Computed values

crystal	symmetry	theory	result
NbCoGa	P-62m	r2SCAN meta-GGA	imaginary part of the interband dielectric function at 0.5 eV 17; imaginary part of the interband dielectric function at 0.75 eV 22; imaginary part of the interband dielectric function at 1 eV 22; imaginary part of the interband dielectric function at 1.25 eV 33; imaginary part of the interband dielectric function at 1.5 eV 33; imaginary part of the interband dielectric function at 2 eV 32
Ti3Mo2Ga	Cmmm	r2SCAN meta-GGA	imaginary part of the interband dielectric function at 3 eV 20; imaginary part of the interband dielectric function at 5 eV 12
Hf5Fe6Al	Immm	r2SCAN meta-GGA	imaginary part of the interband dielectric function at 0.5 eV 12; imaginary part of the interband dielectric function at 0.75 eV 12; imaginary part of the interband dielectric function at 1 eV 14; imaginary part of the interband dielectric function at 1.25 eV 23; imaginary part of the interband dielectric function at 1.5 eV 24; imaginary part of the interband dielectric function at 2 eV 22
BaPd6Ga4	P-6m2, hexagonal	r2SCAN meta-GGA	imaginary part of the interband dielectric function at 0.5 eV 55; imaginary part of the interband dielectric function at 0.75 eV 50; imaginary part of the interband dielectric function at 1 eV 39; imaginary part of the interband dielectric function at 1.25 eV 39; imaginary part of the interband dielectric function at 1.5 eV 24; imaginary part of the interband dielectric function at 2 eV 16
Ca2Pd3ZnAs4	P-4m2, tetragonal	r2SCAN meta-GGA	imaginary part of the interband dielectric function at 3 eV 9.4; imaginary part of the interband dielectric function at 5 eV 8.0
CaPtCd2	Pnma, orthorhombic	r2SCAN meta-GGA	imaginary part of the interband dielectric function at 3 eV 8.9; imaginary part of the interband dielectric function at 5 eV 4.1
TaCoGe	Pnma, orthorhombic	r2SCAN meta-GGA	imaginary part of the interband dielectric function at 0.5 eV 37; imaginary part of the interband dielectric function at 0.75 eV 39; imaginary part of the interband dielectric function at 1 eV 39; imaginary part of the interband dielectric function at 1.25 eV 44; imaginary part of the interband dielectric function at 1.5 eV 29; imaginary part of the interband dielectric function at 2 eV 24
YScGa4	F-43m, cubic	r2SCAN meta-GGA	imaginary part of the interband dielectric function at 3 eV 20; imaginary part of the interband dielectric function at 5 eV 8.7